Simulation summary

Within r2SCAN+rVV10 shifted to the HSE06 gap, Tl4ScPu3S8 in R-3m is found to have a refractive index at long wavelengths of 2.62, an electronic permittivity of 6.84, a refractive index at 589 nm of 2.93, a birefringence at long wavelengths of 0.105, a birefringence at 589 nm of 0.327 and an onset of direct absorption at 1 per μm of 2.20 eV.
SnNbTi in P6$_{3}$/mmc was studied in r²SCAN, where its formation energy equals -0.32 eV/atom.
Within r²SCAN, Sn$_{4}$RhY$_{2}$ in Amm2 is found to have a mean Bader charge (Y) of 1.63 e, a mean Bader charge (Rh) of -1.23 e and a mean Bader charge (Sn) of -0.51 e.
Within r²SCAN, Re$_{4}$Si$_{7}$ in Cm is found to have a distance to the next valence band of 0.28 eV.